First-principles data

PET-MAD-S 1.6 (machine-learned potential) gives B₃Al₅As₃P₅ [R3m] a modulus of rigidity (Hill average) of 59.45 GPa, an aggregate Young's modulus Y (VRH) of 146.9 GPa, an elastic modulus C11 of 167.8 GPa, an elastic modulus C12 of 47.70 GPa, an elastic modulus C13 of 45.55 GPa and an elastic modulus C33 of 226.9 GPa.
HSE06+D3 gives Sn2Pt3S5Se5 [P3m1] a volume of 22.0 A^3/atom.
r2SCAN+D3(BJ) gives AsSb5 [Cm] a N(E) within ~0.2 eV of EF of 0.050 states/eV per atom.
r2SCAN+SOC predicts that Ga [R-3m] has a N(E) within ~0.2 eV of EF of 0.400 states/eV per atom.
vdW-DF-cx predicts that ZrMn₆GaGe₅ [P6̄m2] has a net magnetic moment μ of 0.87 μB/atom.
BLYP gives PdNiSn₄ [P4/mmm] (ε_[001] = +0.75%, uniaxial) a calculated energy band gap of 0.00 eV.
DFT (LDA) predicts that Sr3Ta2TiO9 [P-3m1] (-1.6% uniaxial strain along [11-20]) has a volume of 12.2 A^3/atom.
MS2 predicts that Lu₂YAlO₆ [R3̄] has a calculated minimum direct band gap of 4.200 eV.
r2SCAN+D3(BJ)-ATM+SOC gives Sr₂IrAl₂ [C2/m] a N(E) within ~0.2 eV of EF of 0.600 states/eV per atom.
PET-OMat-S (machine-learned potential) gives Mn₂Zn₃Al₃ [Pmmm] a lowest zone-centre optic mode frequency (negative when imaginary) of 129.9 cm^-1.
AM05 predicts that Sr₄AuZn₃ [Pmm2] has a N(E) within ~0.2 eV of EF of 0.777 states/eV per atom.
DFT-HSE06 predicts that Pb2SnTi3O9 [P4/mmm] has a calculated minimum direct band gap of 2.364 eV.